Calculated properties

Si–O bond cleavage by H3PO4 in the low-k organosilicate cluster model Si(CH3)(OH)2-OSiH3 in aqueous solution, no further explicit solvent waters, etchant at 1 M, direct pathway, no adduct by DLPNO-CCSD(T)/CBS//B3LYP-D4 plus ωB97M-V/SMD solvation (remark: this method missed its lab check) => ΔG‡(25 °C, largest rise from reactants or any earlier minimum) 104.1 kJ mol⁻¹, log10 of the Eyring rate constant per bond (s⁻¹) at 25 °C and 1 M etchant -5.4
Mo in Im-3m, randomly distributed substitutional Ag on Mo sites, 6.0 for every 100 atomic sites of the perfect crystal by r2SCAN on PBEsol geometries => approximate percentage of the projected density of states at E_F on Mo atoms 97 %, approximate percentage of the projected density of states at E_F on Ag atoms 3 %
LaCl3(10-10) facet, reaction La* + 3 Cl* + N2H4(g) → La vacancy + LaCl3(N2H4)(g) at a top La atom (originally bonded to 8 Cl), simulation cell with a 1.96 nm² cross-section parallel to the surface by RPBE//r2SCAN+rVV10 (remark: not checked against measurements) => energy change of the overall reaction per etched atom 1.30 eV
second TS in the OH⁻ cleavage of the Si-C bond of Si(OH)3-CH3 in water (cluster model of low-k organosilicate), no further explicit waters, etchant at 1 mol/L, associative path; at this point: Si-C breaks and H transfer by B3LYP-D4/C-PCM => Si–C_LG distance (LG: leaving group) 2.787 Å, abs(ν_imag) 341 1/cm
wurtzite GaN in P63mc, Be on Ga's site next to F on N's site, net spin 1 μB at charge 0 and 0 μB at charge -1 by DD-r2SCAN (remark: one charge is never the lowest (negative U); such values missed their lab check) => Franck–Condon energy E_FC in final charge state 0, from the ground-state geometry of initial charge state -1 1.16 eV, HR factor, q = 0, starting at the q = -1 geometry 45, effective vibrational quantum ħΩ at charge 0 along the generalized coordinate Q between charge states 0 and -1 24 meV, Franck–Condon energy E_FC in final charge state -1, from the ground-state geometry of initial charge state 0 1.04 eV, HR factor, q = -1, starting at the q = 0 geometry 32, effective vibrational quantum ħΩ at charge -1 along the generalized coordinate Q between charge states 0 and -1 29 meV
amorphous In-Ga oxide (In:Ga = 1:1), O atom (neighbours Ga at 1.94 Å (which has 4 O), Ga at 1.97 Å (5 O), In at 2.04 Å (4 O)), defect-free, quenched sample 7, 1 eV broadening, energy scale calibrated to ZnO's measured peak by r2SCAN with a full core hole (remark: not checked against measurements; a learned potential made the glass) => O K-edge σ_abs at peak 1 of 3 0.94 Mb, O K-edge XAS peak cross-section (peak 2 of 3) 0.61 Mb, σ_abs at the 3rd of 3 O K-edge peaks 0.84 Mb
polar Pca2_1 Hf0.5Zr0.5O2(001) slab between the (110) faces of two molybdenum electrodes shorted together, 8 cation planes thick, ordered alloy, bcc Mo strained to fit the film, abrupt single-domain model, polarization counted from cubic fluorite, with Mg in place of all the outermost cations and 1 O removed for each outermost cation at its top interface, polarized away from the top interface by HSE06 band edges on the r2SCAN+rVV10 line-up (remark: this method missed its lab check; the film became distorted at an interface) => electron SBH at the interface on the tail side of the polarization vector 2.91 eV, electron injection barrier at the electrode to which the polarization points 1.81 eV, p-type Schottky barrier with polarisation pointing away from the interface 2.86 eV, p-type SBH (polarization into the interface) 3.96 eV
the reaction Rh(MeCp)(chd)* + O* → Rh(cyclo[C(CH2)CHCHCHCH])(chd)* + OH* on Rh(111) precovered with 7.6 O per nm², 1.57 nm² cell, chd: 1,3-cyclohexadiene by rev-vdW-DF2 (remark: this method missed its lab check on clean surfaces' barriers; the layer has a lower arrangement that the search missed; the layer rearranges into a higher form than its reference, and a lower one may exist; the search may have missed a lower arrangement of the layer; it binds differently on the clean surface; the clean surface's cell may differ in width) => change in transition-state energy from the clean surface, with both energies relative to the gas 1.06 eV